formula & space group & case & functional & result \\
\hline
Aurivillius-phase Bi2W2O9 & Pbcn & V_Bi^{0}, Bi-rich chemical potentials & DFT-r2SCAN & defect formation energy 6.5 eV \\
Lu2O2(O2) & C2/m & N_O, 4i Wyckoff site with reduced coordinates (0.4, 0, 0.55) & r2SCAN with HSE06 band edges & ε(+/0) − Ev 2.02 eV; Ec − ε(+/0) 3.91 eV; ε(0/-) − Ev 2.68 eV; Ec − ε(0/-) 3.25 eV \\
Sr3CaCu4O8 & Pmmm & (0 1 0)-oriented surface, top layer a half-occupied layer of Cu4O4, then Sr3CaO4 & DFT-r2SCAN & surface energy per unit area 1.1 J m-2 \\
TixSc1−xAu4 (x = 0.5) & I4/m & substitutionally disordered alloy & DFT-r2SCAN & volume 17 A^3/atom \\
antarcticite (CaCl2·6H2O) & - & (10-11)-oriented surface, top layer H, then O (out of HO2), H and Cl, from the bulk band edges & DFT-HSE06 & ionization energy 8.0 eV \\
Hf7ZrO16 & P-1 & (001) surface, ending in 2 O over 2 Hf, 2 O, 2 O, 2 Hf, 2 O, 2 O and 2 Hf, from the bulk band edges & DFT-HSE06 & ionization energy 7.6 eV \\
Mg2CdZn2Te5 & I-4m2 & (0 0 1)-oriented surface, top layer a half-occupied layer of Zn, then Te and Mg, from the bulk band edges & r2SCAN+rVV10 & ionization energy 5.5 eV \\
SrPdAu4 & P-6m2 & (0001)-oriented surface, top layer 3 Au, then SrPdAu & DFT-r2SCAN & electron work function 4.8 eV \\
Pd4B & C2/c & (0 1 0)-oriented surface, top layer 2 Pd, then B & DFT-r2SCAN & half the trace of the surface stress tensor (tensile positive) 1.3 N/m \\
MgHg2CdTe4 & I-42m & F_Te & r2SCAN+rVV10 with HSE06 band edges & ε(+/-) − Ev 0.90 eV; Ec − ε(+/-) 0.22 eV \\
Rh2TeO6 & P42/mnm & (1 1 0)-oriented surface, top layer 3 O, then Rh4Te2O6 & DFT-r2SCAN & surface energy per unit area 1.0 J m-2 \\
CdZnSn2As4 & I-4 & (1 1 0)-oriented surface, top layer As, then CdSn, from the bulk band edges & r2SCAN+rVV10 & ionization energy 5.0 eV \\
MgHgSn2As4 & I-4 & (1 1 0)-oriented surface, top layer HgSnAs2, then MgSnAs2 and, on the other side, top layer MgSnAs2, then HgSnAs2 & r2SCAN+rVV10 & surface energy γ̄ (mean of top and bottom surfaces) 0.68 J m-2; average tensile surface stress (τ11 + τ22)/2 0.6 N/m \\
PdB2O4 & I-42d & B_i & r2SCAN with HSE06 band edges & number of unpaired spins in charge state +2 1; number of unpaired spins in charge state +1 0.00; number of unpaired spins in charge state 0 1 \\
NbRh & P4/mmm & neutral Nb vacancy, Nb-rich & DFT-r2SCAN & defect formation energy (no ionic relaxation) 2.85 eV; ΔM_tot 0.0 μ_B \\
ordered Cd0.8Zn0.2Se & R3m & Se_i & r2SCAN+rVV10 with HSE06 band edges & number of unpaired spins in charge state +1 1; number of unpaired spins in charge state 0 0.00 \\